Simulation summary

amorphous InGaZnO4 (cooled at 270 K/ps), O atom (bonded to 1 In and 3 Ga; 2.96 Å from the defect) at interstitial H (charge -1; as H on metal; nearest metals Ga at 1.5 Å, Zn at 2.5 Å, In at 2.6 Å, Zn at 2.9 Å and In at 3.3 Å) | LAK on r²SCAN geometries (remark: such values missed their lab check; a learned potential made the glass; usually not the lowest form at this charge) | quadrupole coupling C_Q of ¹⁷O: 3.09 MHz